DFT results

## Ti2TaV3C4 [P-3m1]
DFT (PBEsol) results
lowest q = 0 optical phonon frequency ν_opt (minus sign if imaginary): -69.66 cm-1

## MnSc6TeSe [P-62m]
MACE-MPA-0 (machine-learned potential) results
lowest q = 0 optical phonon frequency ν_opt (minus sign if imaginary): 28.63 cm-1